1. ordered Bi$_2$Se$_{2.5}$S$_{0.5}$ in C2/m, no. 12: r2SCAN+rVV10 electron mass (along b) 0.14 m_e, electron mass (at 2° from c) 0.20 m_e, electron mass (at 2° from the normal to the bc plane) 0.68 m_e
2. Sr$_5$Ca$_4$ in I4/mmm, no. 139: r2SCAN resistivity times mean free path along worst axis 25.3 ×10⁻¹⁶ Ω m², spin polarisation of current 0.0 %